DFT results

| formula | space group | case | theory | remark | specific surface energy [J/m2] |
|---|---|---|---|---|---|
| CoPtNi3 | R3m | (11-20) surface, 6.4 Å film | HSEsol | doubtful: it includes the strain energy of another functional's geometry | 1.98 |
| Cu3O2F2 | P21/c | (010) surface, 12.0 Å film | PET-OMat-S (machine-learned potential) | - | 0.67 |